First-principles data

A neutral vacancy on the Se sublattice (V_Se) in tetragonal S2SeZn3 (space group I-4m2) (-1.5% biaxial strain in the (001) plane, 30-atom supercell) was studied in HSE06@PBE, where its calculated maximum gap around the Fermi energy equals 2.659 eV and its calculated gap between the highest occupied and lowest unoccupied levels equals 2.659 eV.
Within PBE, the (11-20) surface of InAlCO (space group P3m1) (6.8 Å film) (remark: doubtful) is found to have an E_vac − E_F of 4.57 eV.
Pb on the Sb site (Pb_Sb) in hexagonal Ge2Sb2Te5 (space group P-3m1) (Pb doping level: 25%) was studied in rVV10, where its a-axis lattice constant equals 4.344 Å, its cell length c equals 17.43 Å, its average distance from the dopant site to its 6 nearest neighbors equals 3.291 Å and its ΔV_atom/V_atom equals 0.115 %.
A free-standing 2D crystal of orthorhombic MoSeTe (space group Pnma) (3 layers thick) was studied in r²SCAN+D3(BJ), where its mean NN distance equals 2.589 Å, its z_max − z_min of the atomic positions equals 17.66 Å and its average interlayer distance d equals 6.956 Å.